rev-vdW-DF2 predicts that AlCl4 adsorbed on the Al/Ir-terminated IrAl(110) surface has a shortest Cl–Ir bond length between adsorbate and surface of 2.56 angstrom, a shortest Cl–Al bond length between adsorbate and surface of 2.67 angstrom and a longest Al-Cl bond length in the adsorbate of 2.20 angstrom.
rev-vdW-DF2 gives adsorbed SiCl(CH3)3 on Ir(111) a shortest Cl–Ir bond length between adsorbate and surface of 2.58 angstrom, a longest C-Si bond length in the adsorbate of 1.87 angstrom and a d_Si–Cl of the adsorbed species of 2.16 angstrom.